compound & space group & method & remark & energy of mixing from Ge2Sb2Te5 and Ge2Bi2Te5 in the Cm structure [meV/atom] \\
\hline
Ge$_{2}$BiSbTe$_{5}$ & Cm, No. 8 & DFT (PBE) & - & 2.280 \\
Ge$_{4}$Bi$_{3}$SbTe$_{10}$ & Pm, No. 6 & DFT (PBEsol) & doubtful: the k-mesh, or the interpolation on it, may be too coarse & 1.325 \\